Calculated properties

A Pd substitutional in diamond (carbon) (charge +1, spin 1/2, about C3v symmetry, nucleus: C with 4 C at 1.52 to 1.54 Å, 3.64 Å from the atom with the most spin, mean of 3 alike) was studied in HSE06, where its ¹³C Fermi contact term a equals 8.73 MHz, its dipolar part of the ¹³C hyperfine interaction, (A∥ − A_iso)/2 equals 1.43 MHz, its spin-up minus spin-down electron count in the atom's Voronoi cell equals 0.009 electrons, its PAW-sphere s spin population of the atom equals 0.001 electrons and its Np↑ − Np↓ in the atom's PAW sphere equals 0.006 electrons.